r2SCAN-D4//ωB97X-D3(BJ) gives the gas-phase ligand exchange Co(tmeda)Cl2 + Zn(C2H5)2 → Co(tmeda)(C2H5)Cl + Zn(C2H5)Cl (tmeda: tetramethylethylenediamine) (remark: not checked against measurements) a reaction enthalpy at 298 K of 31.6 kJ/mol.